With DFT (LDA), we obtain for La2MnTiO6 in Fm-3m a mass density of 7.174 g/cc, a nearest-neighbor distance averaged over all atoms of 2.049 angstrom, an a of 7.613 angstrom and an average distance from the Mn site to its 6 nearest neighbors of 1.883 angstrom.